First-principles data

We ran TASK on oxygen vacancy with incorporated nitrogen near the interface between amorphous ZrO2 and the amorphous Al2O3 beneath it (0.1 Å into the amorphous Al2O3 from interface 1) (remark: one site in one model; a metastable level in HSE06; the same calculation in HSE06 missed its lab check) and found that its transition level above valence band of amorphous ZrO2 (+2/+1) is 1.10 eV and its transition level above valence band of amorphous ZrO2 (+1/0) is 1.36 eV.